Computed values

Compound, Case, Functional, Remark, Result
V_O + 2 F near the a-HfO₂/a-SiO₂ interface, 5.5 Å from interface 1 on the amorphous SiO₂ side, DFT-HSE06, one site in one model, "spin-only total magnetic moment of the supercell, charge state 0 0.00 μB"
N_O defect near the interface between amorphous HfO₂ and the amorphous InGa₃Zn₂O₈ beneath it, "1.9 Å from interface 1 in a-HfO₂, coordinated by 3 Hf and 1 Zn", DFT-HSE06, one site in one model, "spin-only total magnetic moment of the supercell, charge state +2 1 μB; N–O bond length, the shortest bond of the N atom, in charge state +2 1.344 Å; IAO atomic charge of N for the defect in charge state +2 -0.46 e; largest Hirshfeld atomic magnetic moment, on N, in charge state +2 0.59 μB"
interstitial H near the SiO₂ interfaces with the +c and −c polar faces of 4H-SiC (interface model 3), "1.4 Å past interface 1 into amorphous SiO₂ on the 4H-SiC(0001) Si face, bonds to 1 C when charged +1, to 1 C when charged -1", DFT-HSE06, one site in one model, "spin-only total magnetic moment of the supercell, charge state -1 0.00 μB; H–C bond length, the shortest bond of the H atom, in charge state -1 1.077 Å; IAO atomic charge of H for the defect in charge state -1 0.18 e"
B_Si at a Si dangling-bond site backed by three Si atoms near the Si(001)/Al₂O₃ interface, "0.9 Å deep in Si, interface 1, top Al₂O₃/Si(001) interface", DFT-HSE06, one site in one model, "spin-only total magnetic moment of the supercell, charge state -1 1 μB; B–Si bond length, the shortest bond of the B atom, in charge state -1 2.002 Å; IAO atomic charge of B for the defect in charge state -1 -0.74 e; largest Hirshfeld atomic magnetic moment, on B, in charge state -1 0.37 μB"
V_Ga near the interface of HfO₂ with the (0001) face of GaN, "3.5 Å into GaN from interface 1, Ga-face GaN (0001) / HfO₂, 4-fold N coordination", DFT-HSE06, one site in one model; the defect moves or rebonds away from this site, "spin-only total magnetic moment of the supercell, charge state +3 0.00 μB; minimum nitrogen–nitrogen separation across the vacancy in the +3 charge state 1.31 Å"
interstitially incorporated Fe close to where the SiO₂ film meets the Si(001) substrate in model 2, "depth 1.5 Å in Si (interface 1), bonded to 4 O in charge state +2 and to 6 Si in charge state -2", DFT-HSE06, one site in one model; the defect moves or rebonds away from this site, "spin-only total magnetic moment of the supercell, charge state 0 2 μB; Fe–Si bond length, the shortest bond of the Fe atom, in charge state 0 2.137 Å; IAO atomic charge of Fe for the defect in charge state 0 0.40 e; largest Hirshfeld atomic magnetic moment, on Fe, in charge state 0 2.07 μB"
N_O defect near the interface between amorphous Al₂O₃ and the amorphous InGaZn₄O₇ beneath it, "d = 0.3 Å from interface 1 into a-Al₂O₃, first shell 1 Al / 1 Ga / 2 Zn", DFT-HSE06, one site in one model, "spin-only total magnetic moment of the supercell, charge state +3 2 μB; N–O bond length, the shortest bond of the N atom, in charge state +3 1.236 Å; IAO atomic charge of N for the defect in charge state +3 -0.12 e; largest Hirshfeld atomic magnetic moment, on N, in charge state +3 1.05 μB"
near-interfacial O_i defect in an a-La₂O₃/a-SiO₂ stack, "5.3 Å from interface 1 in a-La₂O₃, coordinated by 3 La and 1 O in the +2 charge state and by 4 La in the -2 charge state", DFT-HSE06, one site in one model, "spin-only total magnetic moment of the supercell, charge state 0 0.00 μB; d(O–O), shortest bond of the O atom, q = 0 1.446 Å; IAO atomic charge of O for the defect in charge state 0 -0.40 e"
an N vacancy with added H near the interface of Al2O3 on GaN(0001), "6.2 Å into the GaN from interface 2, the N face, (000-1), of GaN against Al2O3", DFT-HSE06, one site in one model, "spin-only total magnetic moment of the supercell, charge state +1 1 μB; H–Ga bond length, the shortest bond of the H atom, in charge state +1 1.751 Å; IAO atomic charge of H for the defect in charge state +1 -0.14 e; largest Hirshfeld atomic magnetic moment, on Ga, in charge state +1 0.23 μB"
"near-interfacial V_O defect with one H atom added, a-Al₂O₃ on a-SiO₂", 2.6 Å from interface 1 on the amorphous Al₂O₃ side, DFT-HSE06, one site in one model, "spin-only total magnetic moment of the supercell, charge state +1 0.00 μB; H–Al bond length, the shortest bond of the H atom, in charge state +1 1.544 Å; IAO atomic charge of H for the defect in charge state +1 -0.21 e"
"graphene (free-standing) with a divacancy whose 4 rim atoms are O instead of C, plus one F atom", translocation transition state, HSE06-D3(BJ) on r2SCAN+rVV10 geometries, the spin state depends on the k-mesh, magnetic moment from the integrated net spin density 1 μB
N at an O vacancy near the interface of SiO₂ with Si-strained Si₀.₇₅Ge₀.₂₅(001), "d_int = 0.3 Å (in Si₀.₇₅Ge₀.₂₅, from interface #1)", DFT-HSE06, one site in one model, "spin-only total magnetic moment of the supercell, charge state -1 0.00 μB; N–Si bond length, the shortest bond of the N atom, in charge state -1 1.628 Å; IAO atomic charge of N for the defect in charge state -1 -1.16 e"
Ru substituting for N in free-standing single-layer h-BN, -, DFT-HSE06, "such sites, shapes and spins missed their lab check", "net spin polarization N_↑ − N_↓ in the -1 charge state 0.0 μB; separation between the Ru atom and its closest neighbour, B, for q = -1 1.93 Å; q_Bader(Ru), charge state -1 -0.78 e"
"near-interfacial V_O defect with one S atom added, a-HfO₂ on a-In₂O₃", 2.4 Å from interface 1 on the amorphous In₂O₃ side, DFT-HSE06, one site in one model; the passivant doesn't stay bonded at the defect, "spin-only total magnetic moment of the supercell, charge state +6 0.00 μB; S–O bond length, the shortest bond of the S atom, in charge state +6 1.487 Å; IAO atomic charge of S for the defect in charge state +6 1.77 e"
V_O defect in the interface region of HfSiO₄ on Si(001), "HfSiO₄/Si(001) interface 1 (upper Si face), 7.1 Å into the a-HfSiO₄, site coordinated by 2 Hf and 1 Si", DFT-HSE06, one site in one model, "spin-only total magnetic moment of the supercell, charge state +1 1 μB; minimum Si-Hf distance across the vacancy (q = +1) 3.35 Å; largest Hirshfeld atomic magnetic moment, on Si, in charge state +1 0.47 μB"
an O vacancy near the interface of HfO2 on Ge(001), "0.4 Å into the amorphous HfO2 from interface 1, the upper (001) face of Ge against HfO2, at a site bonded to 2 Ge + 1 Hf", DFT-HSE06, one site in one model, "spin-only total magnetic moment of the supercell, charge state 0 0.00 μB; minimum germanium–germanium separation across the vacancy in the 0 charge state 2.56 Å"